Calculated properties

When Ti10GeSb6 in P-31m is calculated with r2SCAN meta-GGA, the formation enthalpy is -0.62 eV atom⁻¹.